Calculated properties

| crystal | case | functional | remark | result |
|---|---|---|---|---|
| pristine W(110) | reaction MoCl5 → MoCl4* + Cl* at a full inhibitor layer of pyrrole (bound by pyrrole → C4H4N* + ½ H2; 4.7 per nm²), A = 1.48 nm², P = 10 Pa | transition-state theory on rev-vdW-DF2//r2SCAN+rVV10 | not checked against measurements; each molecule is taken to wait as the bound ion; from a constrained structure, not a true saddle; the adsorbed precursor is ionized, so this holds only at about one per cell; the top may be a constrained point on the way into the layer; with estimated vibrations | log k (base 10, k in s⁻¹) for the surface reaction from the adsorbed state at 400 °C -0.5 |
| amorphous MoO3 with 4.1 OH/nm² (model of the native oxide on Mo) | reaction Hf(OiPr)4 → Hf(OiPr)3* + OiPr* (Hf(OiPr)4 = tetraisopropoxohafnium), A = 1.46 nm², P = 10 Pa | transition-state theory on HSE06-D3(BJ)//r2SCAN+rVV10 | r2SCAN+rVV10 missed its lab check on sticking probabilities; from a constrained structure, not a true saddle; includes a rearrangement of the surface; one patch of a glass that a learned potential made; with estimated vibrations | log k (base 10, k in s⁻¹) for the surface reaction from the adsorbed state at 250 °C 8.0 |
| a-HfO2 with a surface OH coverage of 6.7 per nm² | reaction HfCpCl3 → Hf(C5H5)Cl2* + Cl* (HfCpCl3 = trichloro(cyclopentadienyl)hafnium), A = 1.19 nm², P = 10 Pa | transition-state theory on rev-vdW-DF2//r2SCAN+rVV10 | this method missed its lab check on sticking probabilities; one patch of a glass that a learned potential made | log k (base 10, k in s⁻¹) for the surface reaction from the adsorbed state at 250 °C 6.0 |
| a-Al2O3 with a surface OH coverage of 7.2 per nm² | reaction MoCl5 → MoCl4* + Cl* at a full inhibitor layer of ethanol (bound by EtOH + OH* → C2H5O* + H2O; 5.4 per nm²), A = 1.11 nm², P = 10 Pa | transition-state theory on rev-vdW-DF2//r2SCAN+rVV10 | not checked against measurements; from a constrained structure, not a true saddle; one patch of a glass that a learned potential made; the slab has a lower form; the top may be a constrained point on the way into the layer; with estimated vibrations | log k (base 10, k in s⁻¹) for the surface reaction from the adsorbed state at 400 °C 4.8 |
| Si(100)-(2×1) with H-Si-Si-H surface dimers (one H per dimer atom) | reaction Si-H* + Ru(cymene)(chd) → Si-Ru(chd)(cymene·H)* (Ru(cymene)(chd) = (1,3-cyclohexadiene)(p-cymene)ruthenium), A = 1.18 nm², P = 10 Pa | transition-state theory on optB88-vdW//r2SCAN+rVV10 | r2SCAN+rVV10 missed its lab check on sticking probabilities; a higher saddle may lie on the way; a lower path may exist; crowded by its periodic images; with estimated vibrations | log k (base 10, k in s⁻¹) for the surface reaction from the adsorbed state at 250 °C 2.6 |
| hydroxylated m-ZrO2(-111) surface (4.5 bridging OH/nm²) | reaction Ru(tmm)(CO)3 → Ru(tmm)(CO)2* + CO (Ru(tmm)(CO)3 = tricarbonyl(trimethylenemethane)ruthenium) at a full inhibitor layer of aniline (bound by aniline + OH* → C6H6N* + H2O; 2.3 per nm²), A = 1.33 nm², P = 10 Pa | transition-state theory on ωB97M-V//r2SCAN+rVV10 | not checked against measurements; with estimated vibrations | log k (base 10, k in s⁻¹) for the surface reaction from the adsorbed state at 250 °C -9.1 |
| dried a-SiO2 substrate with strained Si exposed at the surface and free OH at 1.4 groups/nm² | reaction SiCl4 → SiCl3* + Cl*, A = 1.45 nm², P = 10 Pa | transition-state theory on rev-vdW-DF2//r2SCAN+rVV10 | this method missed its lab check on sticking probabilities; one patch of a glass that a learned potential made; the slab has a lower form; with estimated vibrations | log k (base 10, k in s⁻¹) for the surface reaction from the adsorbed state at 250 °C 2.4 |
| Cu2O(100) with bridging OH at an areal density of 5.6/nm², standing in for copper's native oxide | reaction C6H11* + H2O → C6H12O + H* at a full inhibitor layer of 3-hexyne (bound by hexyne + H* → C6H11*; 2.8 per nm²), A = 1.43 nm², P = 10 Pa | transition-state theory on rev-vdW-DF2//r2SCAN+rVV10 | r2SCAN+rVV10 missed its lab check on layers' densities and losses; a higher saddle may lie on the way; with estimated vibrations | log k (base 10, k in s⁻¹) for the surface reaction from the adsorbed state at 250 °C -6.6 |
| a-Si3N4 with 4.3 NH2/nm² and 4.3 NH/nm² | reaction Ru(dmbd)(CO)3 → RuC9H10O3(NH2)* (in which the surface's Si-N bond parts, with what it took from the surface in brackets; Ru(dmbd)(CO)3 = tricarbonyl(2,3-dimethylbutadiene)ruthenium), A = 1.16 nm², P = 10 Pa | transition-state theory on optB88-vdW//r2SCAN+rVV10 | r2SCAN+rVV10 missed its lab check on sticking probabilities; its edge-sharing tetrahedra may be unusually reactive; one patch of a glass that a learned potential made; the slab has a lower form; with estimated vibrations | log k (base 10, k in s⁻¹) for the surface reaction from the adsorbed state at 250 °C -6.3 |
| amorphous WO3 with 4.1 OH/nm² (model of the native oxide on W) | reaction H2 → H* + H*, A = 1.46 nm², P = 10 Pa | transition-state theory on optB88-vdW//r2SCAN+rVV10 | r2SCAN+rVV10 missed its lab check on barriers; one patch of a glass that a learned potential made; with estimated vibrations | log k (base 10, k in s⁻¹) for the surface reaction from the adsorbed state at 250 °C -4.9 |
| bare cubic TaN(100), distorted | reaction BuPO3H2 → O2P(OH)Bu* + H* (by O-H scission, on the surface's metal atoms; BuPO3H2 = butylphosphonic acid), A = 1.54 nm², P = 10 Pa | transition-state theory on rev-vdW-DF2//r2SCAN+rVV10 | this method missed its lab check on sticking probabilities; a structure isn't fully relaxed; its electronic state is in doubt; the adsorbed molecule has all but reacted; the ideal slab's distortion is peculiar to this cell; with estimated vibrations | log k (base 10, k in s⁻¹) for the surface reaction from the adsorbed state at 250 °C 6.3 |
| pristine Ru(0001) | reaction HfCp(NMe2)3 → Hf(C5H5)(NMe2)2* + NMe2* (HfCp(NMe2)3 = (cyclopentadienyl)tris(dimethylamido)hafnium) at a full inhibitor layer of butanoic acid (bound by nPrCOOH → C4H7O2* + ½ H2; 6.3 per nm²), less one molecule per cell,, A = 1.57 nm², P = 10 Pa | transition-state theory on optB88-vdW//r2SCAN+rVV10 | not checked against measurements; from a constrained structure, not a true saddle; with estimated vibrations | log k (base 10, k in s⁻¹) for the surface reaction from the adsorbed state at 250 °C -47.7 |
| bare TiN(100) | reaction [C6H18NSi2]* + Ru(EtCp)2 → EtCp* + [C6H18NSi2]Ru(EtCp)* (Ru(EtCp)2 = bis(ethylcyclopentadienyl)ruthenium) at a full inhibitor layer of hexamethyldisilazane (bound by SiMe3(NHSiMe3) → Si2C6H18N* + ½ H2; 1.7 per nm²), less one molecule per cell,, 1.78 nm² cell, gas at 10 Pa | transition-state theory on rev-vdW-DF2//r2SCAN+rVV10 | not checked against measurements; from a constrained structure, not a true saddle; its electronic state is in doubt; with estimated vibrations | log k (base 10, k in s⁻¹) for the surface reaction from the adsorbed state at 250 °C -18.8 |
| pristine Mo(110) | reaction Mo(CO)6 → Mo(CO)5* + CO* at a full inhibitor layer of pyrrole (bound by pyrrole → C4H4N* + ½ H2; 4.6 per nm²), A = 1.54 nm², P = 10 Pa | transition-state theory on optB88-vdW//r2SCAN+rVV10 | not checked against measurements; a structure isn't fully relaxed; from a constrained structure, not a true saddle; with estimated vibrations | log k (base 10, k in s⁻¹) for the surface reaction from the adsorbed state at 250 °C -27.9 |
| pristine Cu(111) | reaction HfCpCl3 → Hf(C5H5)Cl2* + Cl* (HfCpCl3 = trichloro(cyclopentadienyl)hafnium) at a full inhibitor layer of butanethiol (bound by BuSH → C4H9S* + ½ H2; 6.1 per nm²), less one molecule per cell,, A = 1.48 nm², P = 10 Pa | transition-state theory on optB88-vdW//r2SCAN+rVV10 | not checked against measurements; with estimated vibrations | log k (base 10, k in s⁻¹) for the surface reaction from the adsorbed state at 250 °C -14.3 |
| pristine Pt(111) | reaction Hf(MeCp)2Me2 → Hf(MeCp)2Me* + Me* (Hf(MeCp)2Me2 = dimethylbis(methylcyclopentadienyl)hafnium), A = 1.07 nm², P = 10 Pa | transition-state theory on optB88-vdW//r2SCAN+rVV10 | r2SCAN+rVV10 missed its lab check on sticking probabilities; a lower, reacted state exists; its electronic state is in doubt; with estimated vibrations | log k (base 10, k in s⁻¹) for the surface reaction from the adsorbed state at 250 °C 10.4 |
| Si0.5Ge0.5(100)-(2×1) slab with one Cl adsorbed on each atom of the surface dimers | reaction AsH3 → AsH2* + H*, A = 1.22 nm², P = 10 Pa | transition-state theory on HSE06-D3(BJ)//r2SCAN+rVV10 | r2SCAN+rVV10 missed its lab check on sticking probabilities; one random arrangement of the alloy; with estimated vibrations | log k (base 10, k in s⁻¹) for the surface reaction from the adsorbed state at 250 °C -3.6 |
| a-TiO2 with a surface OH coverage of 4.1 per nm² | reaction O-H* + Ru(tmm)(CO)3 → O-Ru(CO)3(tmm·H)* (Ru(tmm)(CO)3 = tricarbonyl(trimethylenemethane)ruthenium) at a full inhibitor layer of butanethiol (bound by BuSH + OH* → C4H9S* + H2O; 2.7 per nm²), A = 1.46 nm², P = 10 Pa | transition-state theory on rev-vdW-DF2//r2SCAN+rVV10 | not checked against measurements; a higher saddle may lie on the way; a surface atom is drawn up, over an unknown barrier; an unconfirmed saddle; one patch of a glass that a learned potential made; with estimated vibrations | log k (base 10, k in s⁻¹) for the surface reaction from the adsorbed state at 250 °C -2.6 |
| a-Ta2O5 with a surface OH coverage of 4.7 per nm² | reaction MoCl5 → MoCl4* + Cl* at a full inhibitor layer of butanethiol (bound by BuSH + OH* → C4H9S* + H2O; 3.1 per nm²), A = 1.27 nm², P = 10 Pa | transition-state theory on optB88-vdW//r2SCAN+rVV10 | not checked against measurements; an unconfirmed saddle; one patch of a glass that a learned potential made; the slab has a lower form; with estimated vibrations | log k (base 10, k in s⁻¹) for the surface reaction from the adsorbed state at 400 °C 3.7 |